At the r²SCAN+rVV10 level, MgO in the rock-salt structure with Be occupying 2 of the 16 Mg sites in the cell (one quasi-random cell, (001) film at 0% biaxial strain, space group Cm, pseudocubic axes a ≤ b) (remark: not checked against measurements; includes local shifts around the defects) shows an average polar displacement of Mg along a of 0.026 Å, an average polar displacement of Mg along b of 0.011 Å, an average Mg polar off-centering along c of 0.026 Å and a P_ionic from formal oxidation states of 19.7 μC/cm².